Calculated properties

interstitial H in amorphous In-Si-O with an In/Si atomic ratio of 14/1, -1 charge, hydroxyl H on an O linked to In at 2.20, 2.21, 2.36 Å, next O at 1.44 Å from H
functional: r²SCAN
remark: a learned potential made the glass; this method's wavenumbers just missed their lab check
harmonic wavenumber of the O–H stretching mode: 2257 cm⁻¹
d_O-H: 1.041 Å
H Bader charge: 0.63 e

amorphous GaZnO_x (Ga/Zn = 2/1), O atom (bonded to 2 Ga and 1 Zn; 2.73 Å from the defect) at interstitial H (charge +1; as a hydroxyl; nearest metals Ga at 2.3 Å, Zn at 2.5 Å, Zn at 2.5 Å, Ga at 2.9 Å and Ga at 3.1 Å)
functional: LAK on r2SCAN geometries
remark: such values missed their lab check; a learned potential made the glass
C_Q(¹⁷O): 4.73 MHz

bond-breaking step that turns adsorbed CH3NC into adsorbed CH2NC plus hydrogen adatom on Al/Ru-terminated RuAl(110)
functional: r2SCAN+rVV10//rev-vdW-DF2
remark: not checked against measurements; the slab's lower magnetic state isn't used
ΔE_rxn (species adsorbed separately): 0.22 eV

hydroxylated monoclinic ZrO2(001) slab carrying 7.5 bridging OH groups per square nanometer, band of the antisymmetric Si-C stretch of CH3 bonded to Si (mixed with the rock of CH3 bonded to Si; one mode per cell) at the reacting site after the step O-H* + SiMe3(NMe2) → O-SiMe3* + HNMe2, simulation cell of 1.1 nm²
functional: GGA-PBEsol
remark: such values missed their lab check in r2SCAN+rVV10; the product may have lower forms
harmonic frequency: 663 cm⁻¹

rhombohedral perovskite AlLaO3, Rh_La
functional: r2SCAN with HSE06 band edges
remark: such peaks were too low in GaN
vertical emission energy for radiative electron capture by the 0 state: 1.39 eV

gaseous PdCp(NH2), name: amido(cyclopentadienyl)palladium
functional: CCSD(T)//ωB97X-D3(BJ)
remark: not checked against measurements; spin-contaminated
vertical ionization energy: 7.60 eV
adiabatic ionization energy (AIE): 7.20 eV

pristine monoclinic HfO2(-111), N atom (bonded to 2 C and Si, and to Hf of the surface; one of 2 alike) of intact adsorbed SiH(NMe2)3, adsorbate coverage of 0.76 per nm²
functional: HSE06 ΔSCF on r2SCAN+rVV10 geometries
remark: its lab check passed, but had no case like this
N 1s binding energy (referenced to the vacuum level of the adsorbate-free surface, calibrated to one measured line): 404.01 eV

polar orthorhombic (Pca21) Hf0.5Zr0.5O2 with Ti on 12.5% of the cation sites, (111) film at 0% biaxial strain, one quasi-random Hf14Zr14Ti4O64 cell, lowest unconstrained path found for polarization reversal in 32 formula units
functional: LDA
remark: not checked against measurements; may be too low
activation barrier for ferroelectric switching: 39.4 meV per formula unit

Zn-on-Hf substitutional defect near the amorphous HfO2/amorphous In3GaZn2O8 heterointerface, 2.0 Å from interface 1 in a-HfO2, coordinated by 8 O
functional: HSE
remark: one site in one model; a metastable level; involves a charge at which the stack's own anions bond to each other; not converged with the cell's size; this method missed its lab check
thermodynamic charge-state transition energy (+2/+1) measured from the valence band top of amorphous In3GaZn2O8: 1.76 eV
E_CBM(a-In3GaZn2O8) − ε(+2/+1): 0.51 eV
thermodynamic charge-state transition energy (+2/+1) measured from the valence band top of amorphous HfO2: 2.19 eV
E_CBM(a-HfO2) − ε(+2/+1): 3.36 eV

gaseous MoCp(allyl)(CO)2, name: (allyl)dicarbonyl(cyclopentadienyl)molybdenum
functional: G0W0@ωB97X-D3(BJ)//ωB97X-D3(BJ)
remark: not checked against measurements
binding energy of the occupied level numbered 1 from the HOMO, degenerate sets counted once: 7.1 eV
binding energy of the occupied level numbered 2 from the HOMO, degenerate sets counted once: 7.8 eV
binding energy of the occupied level numbered 3 from the HOMO, degenerate sets counted once: 8.8 eV
binding energy of the occupied level numbered 4 from the HOMO, degenerate sets counted once: 9.7 eV
binding energy of the occupied level numbered 5 from the HOMO, degenerate sets counted once: 10.9 eV
binding energy of the occupied level numbered 6 from the HOMO, degenerate sets counted once: 13.2 eV

amorphous InGaZnO_x (In/Ga/Zn molar ratio 1/1/2), O atom (neighbours Zn at 1.97 Å (which has 4 O), Zn at 2.03 Å (4 O), In at 2.08 Å (5 O), In at 2.15 Å (5 O)), defect-free, melt-quenched sample 8, broadened by 1 eV, energy scale aligned to the experimental peak of ZnO
functional: r2SCAN with a full core hole
remark: such values missed their lab check; a learned potential made the glass
leading-edge position of the O K-edge XAS at σ_abs = 0.25 Mb: 531.68 eV
center of gravity of the O K-edge absorption from 528 to 548 eV: 538.59 eV
1st peak energy in O K-XANES (of 3 peaks): 534.5 eV
energy of the 2nd of 3 peaks in the O K-edge XANES: 538.6 eV
oxygen K-edge NEXAFS peak position (3rd peak out of 3): 543.0 eV

MoSi2 (space group No. 139), Nb_Mo, chemical potentials bounded by the elemental phases or spontaneous vacancy formation, competing compounds not considered
functional: RPBE on r2SCAN geometries
remark: not checked against measurements; may not be converged with the cell's size
defect formation energy of dissolved Nb, Mo-rich chemical potentials, bulk Nb reference: 0.11 eV
defect formation energy of dissolved Nb, Si-rich chemical potentials, bulk Nb reference: -1.27 eV